| compound | case | method | remark | result |
|---|---|---|---|---|
| migration of the cyclo[C(CHCH₃)CHCHCHCH] ligand from Ir(cyclo[C(CHCH₃)CHCHCHCH])(cod)* onto the Ir(211) surface, leaving Ir(cod)* | cod: 1,5-cyclooctadiene | rev-vdW-DF2 | this method puts whole depositions too far uphill | reaction energy (each species adsorbed separately) -1.27 eV |
| gas-phase dissociative electron attachment e⁻ + TeH(NEtMe) → TeH + NEtMe⁻ | - | B2GP-PLYP-D3(BJ)//ωB97X-D3(BJ) | not checked against measurements | thermochemical threshold energy at 0 K 1.08 eV |
| bare Mo(110) | F atom (bonded to B, and to Mo of the surface; one of 3 alike) of intact adsorbed BF3, coverage 0.89 per nm² | RPBE ΔSCF on r2SCAN+rVV10 geometries | not checked against measurements | core-level F 1s binding-energy shift (relative to F bonded to B in gaseous BF3, after adding the adsorbate-free surface's work function) -4.14 eV |
| Cl-covered W(110) (5.3 Cl atoms per nm² on the terrace) | etch step *WCl3 + *Cl → WCl4(g) (the W is an adatom, and takes Cl from the terrace), surface unit cell of 1.13 nm² | rev-vdW-DF2//r2SCAN+rVV10 | not checked against measurements | reaction energy (to the adsorbed products, before desorption) 0.47 eV |
| reaction MoCpN* → MoN* + (Cp)* on Mo/N-terminated β-Mo2N(001) | - | harmonic transition-state theory on optB88-vdW//rev-vdW-DF2 | the same calculation in rev-vdW-DF2 missed its lab check on barriers; DFT didn't follow the whole path | log10 of the forward rate constant in s⁻¹ (200 °C) 3.5; log10 of the forward rate constant in s⁻¹ (300 °C) 5.0; log10 of the forward rate constant in s⁻¹ (400 °C) 6.1; log10 of the backward rate constant in s⁻¹ (300 °C, per site at unit coverages) 10.7 |
| the gas-phase dissociative ionization e⁻ + TaF2 → TaF + F⁺ + 2 e⁻ | - | B2GP-PLYP-D3(BJ)//ωB97X-D3(BJ) | not checked against measurements; a ground state's spin is unsure; spin-contaminated | thermochemical threshold energy at 0 K 23.97 eV |
| gas-phase dissociation SnMe2⁻ → SnMe + CH3⁻ | - | ωB97M-V//ωB97X-D3(BJ) | not checked against measurements | dissociation energy at 0 K 3.02 eV |
| reconstructed hydroxylated hexagonal La₂O₃(0001) with OH groups after adsorption of 6.7 HCl/nm² | surface unit cell of 1.20 nm² | r2SCAN+rVV10 | a rebuilt layer, which a real surface needn't reach | number of broken back bonds in the cell 22 |
| monoclinic (P21/c) Hf0.5Zr0.5O2 with uncompensated vacancies on 1.56% of the O sites | stress-free, one quasi-random Hf16Zr16O63 cell | DFT-PBEsol | not checked against measurements | shortest edge of the pseudocubic cell 5.110 Å; middle edge of the pseudocubic cell 5.197 Å; longest edge of the pseudocubic cell 5.272 Å |
| PbF₄²⁻ ion in water solution | singlet seesaw complex | B3LYP-D4/C-PCM with no outer waters | - | highest harmonic wavenumber 332 cm-1 |
| clean GaAs(001)-c(4×4)α surface | reaction PH3(g) → PH2* + H* (dissociative adsorption; PH2 goes to the Ga atom and H to the As atom) at the two atoms of one dimer (bare Ga and bare As), central dimer of the block, 1.28 nm² surface cell | HSE06-D3(BJ)//r2SCAN+rVV10 | r2SCAN+rVV10 missed its lab check on barriers | activation barrier (from the adsorbed state) 1.39 eV; transition-state energy (relative to the separated reactants) 0.48 eV; reverse barrier 1.07 eV |
| aqueous-phase [TiO(H₂P₂O₇)(H₂O)₃] | octahedral, singlet, ligand bound by 2 phosphoryl O, protonated at phosphoryl O ×2; ligand, in any protonation state: pyrophosphate | B3LYP-D4/C-PCM with 12 explicit outer waters | - | mean bond length from Ti to the ligand's phosphoryl O 1.985 Å; mean bond length from Ti to oxo 1.652 Å; mean bond length from Ti to water 2.187 Å; number of hydrogen bonds donated to the outer waters 6; number of hydrogen bonds accepted from the outer waters 8 |
| non-crystalline Ga-Zn oxide of metal composition Ga:Zn = 5:1 | O vacancy (charge +1; the missing O was bonded to 2 Ga and 1 Zn; nearest metals Ga at 1.6 Å, Ga at 1.7 Å, Zn at 2.2 Å, Ga at 2.9 Å and Ga at 3.2 Å) | hybrid DFT (HSE06) | not checked against measurements; a learned potential made the glass | energy relative to the mean of the two neighbouring charge states (positive if this form is never stable) 0.97 eV |
| NH₂_ads + O_ads → NH_ads + OH_ads over MnP-type RhSi(011) with Si termination (cell axes b < a < c) | - | RPBE//rev-vdW-DF2 | - | activation barrier from the separately adsorbed reactants 0.23 eV |
| the gas-phase dissociation ZrCpF → ZrF + Cp | - | ωB97M-V//ωB97X-D3(BJ) | not checked against measurements; a ground state's spin is unsure | bond dissociation energy at 0 K 4.56 eV |
| non-crystalline In-Zn oxide of metal composition In:Zn = 1:1 | O atom (bonded to 2 In and 2 Zn; 3.40 Å from the defect) at interstitial H (charge -1; as a hydroxyl; nearest metals In at 2.7 Å, In at 2.7 Å, In at 2.9 Å, In at 3.1 Å and Zn at 3.1 Å) | HSE06 on r2SCAN geometries | such values missed their lab check; a learned potential made the glass; it may ionize in a larger cell; metals trap two of the electrons, and in HSE06 such forms are almost never as stable as charge +1; includes a lasting rearrangement of the glass | quadrupole coupling C_Q of ¹⁷O -2.46 MHz |